crystal; symmetry; system; functional; remark; result
TaW3; R-3m; (0001) surface, 3.7 Å film; DFT (r2SCAN); doubtful: it includes the strain energy of another functional's geometry; γ_surf 3.5 J m⁻²
Pt4Se7Te; Cm, no. 8; atomically thin sheet, 1-layer-thick film; PBE+D3(BJ); doubtful; E_vac − E_CBM 4.8 eV
Ti6MoWC2N2; C2; -; DFT-PBE; -; volume 13 Å³ per atom
CdMgTe2; P3m1; (11-20) surface, 6.9 Å film; HSE06@PBE; -; E_vac − E_CBM 3.1 eV
(11-20) In3PAsSb surface; P3m1, no. 156; slab thickness = 4.4 Å; HSEsol; -; calculated minimum direct band gap 2.231 eV
MgZnGe2O6; C2/c; -; SevenNet-l3i5 (machine-learned potential); -; ΔH_f -1.8 eV/atom
PtPdGeSi; Pmc21, no. 26; -; DFT-PBEsol; -; volume 15 Å³ per atom
Al2PAs; R3m; neutral Li interstitial, 28-atom cell, from the pure elements; DFT (r2SCAN); -; formation enthalpy 0.4 eV